RPBE gives Si substituting for Mo at the Σ5 (310)[001] symmetric tilt grain boundary in bcc Mo (one Si per 0.31 nm² of grain boundary, 0 K tensile test along the boundary normal without Poisson contraction, 52-site bicrystal, smallest width 5.2 Å, boundary separation 13 Å, strain referenced to the pristine bicrystal length, tensile positive) a tensile stress at 0% strain of 3.0 GPa, a tensile stress at 3% strain of 11.9 GPa, a tensile stress at 6% strain of 19.2 GPa, a tensile stress at 9% strain of 24.6 GPa and a tensile stress at 10.5% strain of 25.5 GPa.